Calculations on Zn3S2Se [P-4m2] with PBEsol0 yield a calculated smallest direct gap of 3.393 eV.

Calculations on C₆H₁₂Se₂ [P-1] with HSE06+D3(BJ) yield a calculated smallest direct gap of 2.868 eV.

With HSE06+D3(BJ), we obtain for C₄H₈N₁₀O₈ [P-1] (at 2 GPa) (remark: doubtful: the cell isn't fully relaxed) a calculated smallest direct gap of 3.884 eV and a hole mass (harmonic mean over directions) of 5.861 m_e.

With PBEsol, we obtain for CuInC₄N₄ [P-43m] a calculated smallest direct gap of 3.329 eV.

Calculations on Sr3PbTi2O9 [P-3m1] with LDA (VWN) yield a calculated smallest direct gap of 2.623 eV.

Calculations on AlB4N5 [I-4m2] (-1.5% biaxial strain in the (100) plane) with LDA yield a calculated smallest direct gap of 3.376 eV.

With TASK, we obtain for HgZn₃S₃Te [R3m] a calculated smallest direct gap of 0.220 eV.

Calculations on CsPdC₂N₂Br [I4/mmm] (at 2 GPa) with LDA yield a calculated smallest direct gap of 0.360 eV.

With HSE06, we obtain for PbGe2Si5 [Pmm2] (-1.2% uniaxial strain along [001]) a calculated smallest direct gap of 0.704 eV.

Calculations on MgLa₂SiO₆ [R-3] (-3.6% biaxial strain in the (0001) plane) with r2SCAN yield a calculated smallest direct gap of 4.066 eV.

With ωB97X, we obtain for NaBiPb₂O₆ [C2/m] a calculated smallest direct gap of 6.147 eV.

Calculations on B4NP2As [Pmm2] with r2SCAN0 yield a calculated smallest direct gap of 1.893 eV.

Calculations on Cu₂NbVO₆ [R3] (-4.5% uniaxial strain along [0001], other dimensions held) with HSE06 yield a calculated smallest direct gap of 1.879 eV, an energy relative to the unstrained cell of 10.81 meV/atom and a uniaxial stress, positive in tension of -6.774 GPa.

With r2SCAN, we obtain for CaMgTi4O10 [Amm2] (-1% uniaxial strain along [001]) a calculated smallest direct gap of 3.250 eV.

With HSE06, we obtain for TlSe-type In₀.₅Ga₀.₅Te [I4/mcm] (+2% uniaxial strain along [100]) a calculated smallest direct gap of 0.287 eV.

Calculations on Na₂ZnSiSe₄ [I-4] with CAM-B3LYP yield a calculated smallest direct gap of 5.896 eV.